DFT results

| crystal | symmetry | case | method | calculated gap between filled and empty levels [eV] |
|---|---|---|---|---|
| Cd4 Se1 Te3 | P3m1, No. 156 | substitutional antimony on the tellurium site (site 2 of 3), 16.7% Sb | HSE06 | 0.000 |